Computed values

* silanol-terminated α-cristobalite SiO2(101) (4.9 single silanols/nm²) with 2.5 OH/nm² replaced by F, 1.63 nm^2 surface supercell: r²SCAN+rVV10 highest occupied level of the slab (relative to vacuum) -8.56 eV, lowest unoccupied level of the slab (relative to vacuum) -1.80 eV